BaCr<sub>2</sub>(SeO<sub>3</sub>)<sub>4</sub> (P-1, triclinic) / r2SCAN+U / avg. Bader charge (Ba) 1.71 e / avg. Bader charge (Cr) 1.95 e / avg. Bader charge (Se) 2.07 e / avg. Bader charge (O) -1.16 e
Ca<sub>8</sub>Ir<sub>2</sub>Au (Cm, monoclinic) / r2SCAN / avg. Bader charge (Ca) 1.15 e / avg. Bader charge (Ir) -3.42 e / avg. Bader charge (Au) -2.36 e
ZrTiRh (P4/nmm, tetragonal) / r2SCAN / avg. Bader charge (Ti) 0.89 e / avg. Bader charge (Rh) -1.64 e
CrPd2Pt9 (P4/mmm) / r2SCAN / avg. Bader charge (Cr) 1.22 e / avg. Bader charge (Pd) 0.17 e / avg. Bader charge (Pt) -0.17 e
Ta2WTe4Se2 (P3m1) / r2SCAN+rVV10 / avg. Bader charge (Ta) 1.23 e / avg. Bader charge (W) 1.23 e / avg. Bader charge (Te) -0.61 e / avg. Bader charge (Se) -0.62 e
AgAlP2S6 (C2) / r2SCAN+rVV10 / avg. Bader charge (Ag) 0.47 e / avg. Bader charge (Al) 2.32 e / avg. Bader charge (P) 1.19 e / avg. Bader charge (S) -0.86 e
PtAg2Au (C2/m) / r2SCAN / avg. Bader charge (Pt) -0.28 e / avg. Bader charge (Ag) 0.21 e / avg. Bader charge (Au) -0.13 e
Ca<sub>4</sub>VF<sub>10</sub> (C2/m, monoclinic) / r2SCAN+U / avg. Bader charge (Ca) 1.69 e / avg. Bader charge (V) 1.66 e / avg. Bader charge (F) -0.84 e
CeMnGe (P4/nmm, tetragonal) / r2SCAN / avg. Bader charge (Ce) 1.15 e / avg. Bader charge (Mn) 0.38 e / avg. Bader charge (Ge) -1.54 e
Cs2AgCmBr6 (Fm-3m) / r2SCAN+rVV10 / avg. Bader charge (Cs) 0.88 e / avg. Bader charge (Ag) 0.56 e / average Bader charge of Cm 1.90 e / avg. Bader charge (Br) -0.70 e
Ce<sub>2</sub>Rh<sub>6</sub>H (Fm-3m, cubic) / r2SCAN / avg. Bader charge (Ce) 1.39 e / avg. Bader charge (Rh) -0.45 e / avg. Bader charge (H) -0.11 e
double perovskite Sr<sub>2</sub>YOsO<sub>6</sub> / r2SCAN / avg. Bader charge (Sr) 1.62 e / avg. Bader charge (Y) 2.19 e / avg. Bader charge (Os) 2.35 e / avg. Bader charge (O) -1.30 e
Rb<sub>2</sub>CaSn<sub>2</sub>Se<sub>4</sub> (C2/m, monoclinic) / r2SCAN+rVV10 / avg. Bader charge (Rb) 0.80 e / avg. Bader charge (Ca) 1.50 e / avg. Bader charge (Sn) 0.71 e / avg. Bader charge (Se) -1.13 e
Ca2Pt6GaB (R-3m) / r2SCAN / avg. Bader charge (Ca) 1.45 e / avg. Bader charge (Pt) -0.65 e / avg. Bader charge (Ga) 0.60 e / avg. Bader charge (B) 0.37 e
strontium hydride bromide (P4/nmm, tetragonal) / r2SCAN / avg. Bader charge (Sr) 1.55 e / avg. Bader charge (H) -0.74 e / avg. Bader charge (Br) -0.81 e
monoclinic promethia / r2SCAN / avg. Bader charge (Pm) 2.15 e / avg. Bader charge (O) -1.43 e
TiCrAlC (P63mc) / r2SCAN / avg. Bader charge (Ti) 1.40 e / avg. Bader charge (Cr) 0.68 e / avg. Bader charge (Al) -0.31 e / avg. Bader charge (C) -1.77 e
P2 S6 U1 (P42/m) / r2SCAN+rVV10 / avg. Bader charge (U) 2.15 e / avg. Bader charge (P) 1.34 e / avg. Bader charge (S) -0.80 e
YAgNpS4 (Imma) / r2SCAN+rVV10 / avg. Bader charge (Ag) 0.51 e / avg. Bader charge (Y) 2.02 e / avg. Bader charge (Np) 2.04 e / avg. Bader charge (S) -1.14 e
Sr<sub>3</sub>In<sub>8</sub>Ge<sub>3</sub> (Immm, orthorhombic) / r2SCAN / avg. Bader charge (Sr) 1.36 e / avg. Bader charge (In) -0.29 e / avg. Bader charge (Ge) -0.60 e
Zr<sub>4</sub>Ti<sub>2</sub>Sn<sub>3</sub>C<sub>3</sub> (C2/c, monoclinic) / r2SCAN / avg. Bader charge (Zr) 1.61 e / avg. Bader charge (Ti) 1.49 e / avg. Bader charge (Sn) -0.97 e / avg. Bader charge (C) -2.18 e
Ba<sub>2</sub>Ag<sub>3</sub>ZnGa<sub>4</sub> (P-4m2, tetragonal) / r2SCAN / avg. Bader charge (Ba) 1.26 e / avg. Bader charge (Ag) -0.61 e / avg. Bader charge (Zn) -0.17 e / avg. Bader charge (Ga) -0.13 e
Ag<sub>3</sub>SnI<sub>2</sub>F<sub>6</sub> (C2/m, monoclinic) / r2SCAN / avg. Bader charge (Ag) 0.65 e / avg. Bader charge (Sn) 2.82 e / avg. Bader charge (I) -0.10 e / avg. Bader charge (F) -0.76 e
Ca<sub>3</sub>Ga<sub>3</sub>Si<sub>2</sub> (Cmcm, orthorhombic) / r2SCAN / avg. Bader charge (Ca) 1.37 e / avg. Bader charge (Ga) -0.65 e / avg. Bader charge (Si) -1.09 e
Sr3GaSn2 (Pnma) / r2SCAN / avg. Bader charge (Sr) 1.32 e / avg. Bader charge (Ga) -0.82 e / avg. Bader charge (Sn) -1.58 e
CrNbTe<sub>5</sub> (P2<sub>1</sub>/m, monoclinic) / r2SCAN+rVV10 / avg. Bader charge (Cr) 0.98 e / avg. Bader charge (Nb) 1.28 e / avg. Bader charge (Te) -0.45 e
SrCa<sub>2</sub>GeO (P4/mmm, tetragonal) / r2SCAN / avg. Bader charge (Sr) 1.33 e / avg. Bader charge (Ca) 1.37 e / avg. Bader charge (Ge) -2.51 e / avg. Bader charge (O) -1.56 e
MnAl (Pmma) / r2SCAN / avg. Bader charge (Mn) -0.45 e / avg. Bader charge (Al) 0.45 e
Ca2FeNbO6 (P21/c) / r2SCAN+U / avg. Bader charge (Ca) 1.61 e / avg. Bader charge (Fe) 1.95 e / avg. Bader charge (Nb) 2.84 e / avg. Bader charge (O) -1.33 e
Mn(VO)<sub>2</sub>(PO<sub>4</sub>)<sub>2</sub>·4H<sub>2</sub>O (I4/m, tetragonal) / r2SCAN+U / avg. Bader charge (Mn) 1.66 e / avg. Bader charge (V) 2.17 e / avg. Bader charge (H) 0.64 e / avg. Bader charge (P) 3.89 e / avg. Bader charge (O) -1.35 e
C<sub>8</sub>H<sub>24</sub>Cl<sub>4</sub>N<sub>2</sub>Pb (Cmc2<sub>1</sub>, orthorhombic) / r2SCAN+rVV10 / avg. Bader charge (N) -1.14 e / avg. Bader charge (H) 0.13 e / avg. Bader charge (Pb) 1.32 e / avg. Bader charge (C) 0.08 e / avg. Bader charge (Cl) -0.73 e
Sr<sub>3</sub>AgGa<sub>3</sub> (C2/m, monoclinic) / r2SCAN / avg. Bader charge (Sr) 1.31 e / avg. Bader charge (Ag) -0.82 e / avg. Bader charge (Ga) -1.04 e